{"compound": "C vacancy near the interface of SiO2 on 4H-SiC(11-20)", "system": "0.8 Å into the 4H-SiC from interface 2, at a site bonded to 1 O + 3 Si", "method": "TASK", "remark": "one site in one model; the defect moves or rebonds away from this site; includes a wider rearrangement of the stack; a charge may be bound only by the small cell; an unsure charge correction; the same calculation in HSE06 missed its lab check", "transition level above valence band of 4H-SiC (0/-3) [eV]": 2.37}